With HSE06 hybrid DFT, we obtain for the potassium sodium yttrium chloride KNaY2Cl8 in P2/m a calculated band gap of 5.57 eV.

With HSE06 hybrid DFT, we obtain for the potassium lanthanum neptunium telluride K4La3NpTe8 in R-3m a calculated band gap of 1.75 eV.